First-principles data

## clean Cu(100) surface, reaction C5H14NSi* → CH2* + C4H12NSi* at a full inhibitor layer of (dimethylamino)trimethylsilane (bound by SiMe3(NMe2) → SiC5H14N* + ½ H2; 2.0 per nm²), 1.01 nm² supercell
transition-state theory on rev-vdW-DF2//r²SCAN+rVV10 results
remark: r2SCAN+rVV10 missed its lab check on layers' densities and losses; an unconfirmed saddle; with estimated vibrations
forward Arrhenius activation energy at 250 °C: 1.04 eV
log10 k_fwd (k_fwd in s⁻¹) at 250 °C: 3.5
log10 of the forward rate per site in s⁻¹ at 250 °C, ignoring the reverse reaction: 3.4

## a-HfO2 with an OH site density of 6.7 sites/nm², reaction C6H6O3P* + H* → C6H6 + HO3P* at a full inhibitor layer of phenylphosphonic acid (bound by PhPO3H2 + OH* → PC6H5O3* + H* + H2O; 3.3 per nm²), 1.19 nm² supercell
transition-state theory on ωB97M-V//r²SCAN+rVV10 results
remark: r2SCAN+rVV10 missed its lab check on layers' densities and losses; one patch of a glass that a learned potential made
forward Arrhenius activation energy at 250 °C: 2.70 eV
log10 k_fwd (k_fwd in s⁻¹) at 250 °C: -12.9

## clean W(110) surface, reaction C6H13F3NSi* → C3H4F3* + C3H9NSi* at a full inhibitor layer of (dimethylamino)dimethyl(3,3,3-trifluoropropyl)silane (bound by SiMe2(C2H4CF3)(NMe2) → SiC6H13NF3* + CH3*; 1.3 per nm²), 1.48 nm² supercell
transition-state theory on rev-vdW-DF2//r²SCAN+rVV10 results
remark: r2SCAN+rVV10 missed its lab check on layers' densities and losses; with estimated vibrations
forward Arrhenius activation energy at 250 °C: 0.67 eV
log10 k_fwd (k_fwd in s⁻¹) at 250 °C: 6.8
log10 of the forward rate per site in s⁻¹ at 250 °C, ignoring the reverse reaction: 6.8